cubic FeBaO3 in Pm-3m, No. 221, at 6 GPa; sX-LDA; calculated band gap: 0.00 eV
In2TaAsO8 in Cmmm, on the lattice of Ga2TaAsO8; N12; calculated band gap: 1.73 eV